First-principles data

KAsSeO₆ (P312, no. 149), (112̄0)-oriented surface, 7.3 Å film
functional: r²SCAN
surface formation energy: 0.59 J/m2

Cu₂SnS₃ (Cmc2₁, no. 36), (100)-oriented surface, 5.7 Å film
functional: PET-MAD-S 1.6 (machine-learned potential)
surface formation energy: 0.31 J/m2

Mg₈In₃ (C2/m, no. 12), (001)-oriented surface, 11.1 Å film
functional: MACE-MPA-0 (machine-learned potential)
surface formation energy: 0.59 J/m2

AlB2-type ScB₂ (P6/mmm, no. 191), (101̄1)-oriented surface, 12.8 Å film
functional: r²SCAN
surface formation energy: 2.44 J/m2

YAuIn (P-62m), (10-10) surface, 13.2 Å film
functional: r²SCAN
surface formation energy: 1.35 J/m2

HfCoSi (Pnma), (010) surface, 9.5 Å film
functional: r2SCAN+rVV10
surface formation energy: 2.96 J/m2

Ru3Co (P63/mmc), (10-10) surface, 4.6 Å film
functional: vdW-DF3-opt1
surface formation energy: 3.21 J/m2

scheelite LuPO₄, (001)-oriented surface, 13.7 Å film
functional: GGA-PBEsol
surface formation energy: 0.80 J/m2